Calculated properties

1. Hf4GeSi (space group I422): PET-OMat-S (machine-learned potential) G_H 89.26 GPa, E_Hill 218.9 GPa, elastic constant C11 233.8 GPa, elastic constant C12 84.51 GPa, elastic constant C13 81.02 GPa, elastic constant C33 239.6 GPa
2. Ti3TaNb2W3Al3 (space group Imm2): DFT (PBEsol) G_H 59.05 GPa, E_Hill 160.2 GPa, mixing energy relative to TiNbWAl and TiTaWAl in the F-43m structure -0.161 meV/atom, Poisson's ratio (Hill) 0.356, longitudinal sound velocity v_l (polycrystalline) 5.188 km/s, polycrystalline transverse sound velocity 2.450 km/s
3. ordered In₀.₅Ga₀.₅Bi (space group I-42d, no. 122): PET-OMat-S (machine-learned potential) G_H 15.17 GPa, E_Hill 39.35 GPa, elastic constant C11 45.45 GPa, elastic constant C12 25.65 GPa, elastic constant C13 25.91 GPa, elastic constant C33 44.64 GPa
4. ordered Cd₀.₂₅Hg₀.₇₅Te (space group I-42m, no. 121): r2SCAN meta-GGA G_H 13.74 GPa, E_Hill 37.00 GPa, elastic constant C11 50.57 GPa, elastic constant C12 34.80 GPa, elastic constant C13 34.84 GPa, elastic constant C33 50.70 GPa
5. LuZrN₂ (space group R-3m, no. 166): MACE-MPA-0 (machine-learned potential) G_H 161.6 GPa, E_Hill 387.0 GPa, elastic constant C11 430.0 GPa, elastic constant C12 105.8 GPa, elastic constant C13 106.8 GPa, elastic constant C33 421.7 GPa
6. MgHg₃TeSe₃ (space group Cm, no. 8): PET-OMat-S (machine-learned potential) G_H 13.92 GPa, E_Hill 37.32 GPa, Poisson's ratio (Hill) 0.340, longitudinal sound velocity v_l (polycrystalline) 2.959 km/s, polycrystalline transverse sound velocity 1.456 km/s, Debye temperature from elastic wave velocities 154.4 K
7. Rb₂PdF₂IBr (space group Pm, no. 6): DFT (PBEsol) G_H 5.22 GPa, E_Hill 13.82 GPa, highest Γ-point phonon frequency of the simulation cell 411.9 1/cm, mixing energy relative to Rb₂PdF₂Br₂ and Rb₂PdF₂I₂ in the Pmm2 structure -1.342 meV/atom, Poisson's ratio (Hill) 0.325, longitudinal sound velocity v_l (polycrystalline) 2.139 km/s
8. LaPtSb (space group F-43m, no. 216): DFT (PBEsol) G_H 33.06 GPa, E_Hill 89.06 GPa, elastic constant C11 167.1 GPa, elastic constant C12 61.83 GPa, elastic constant C44 24.00 GPa
9. ZrTaC (space group P2₁/m, no. 11): SevenNet-0 (machine-learned potential) (remark: doubtful: the cell is unstable against strain in DFT) G_H 60.07 GPa, E_Hill 164.3 GPa, Poisson's ratio (Hill) 0.367, longitudinal sound velocity v_l (polycrystalline) 5.285 km/s, polycrystalline transverse sound velocity 2.419 km/s, Debye temperature from elastic wave velocities 326.8 K
10. Cs₅AuO₂Te (space group P4/mmm, no. 123): DFT (PBEsol) G_H 8.29 GPa, E_Hill 21.93 GPa, elastic constant C11 35.88 GPa, elastic constant C12 8.68 GPa, elastic constant C13 12.91 GPa
11. Ag7Al (space group Fm-3m): PET-OMat-S (machine-learned potential) G_H 25.16 GPa, E_Hill 69.11 GPa, elastic constant C11 108.3 GPa, elastic constant C12 82.22 GPa, elastic constant C44 39.04 GPa, Poisson's ratio (Hill) 0.373
12. Cd₃Zn₄Se₇ (space group R3m, no. 160): SevenNet-l3i5 (machine-learned potential) G_H 17.06 GPa, E_Hill 45.93 GPa, elastic constant C11 74.65 GPa, elastic constant C12 36.44 GPa, elastic constant C13 33.87 GPa, elastic constant C33 90.58 GPa